## SnTe2 in P-3m1
DFT-r2SCAN results
net magnetic moment μ: 0.00 μB/atom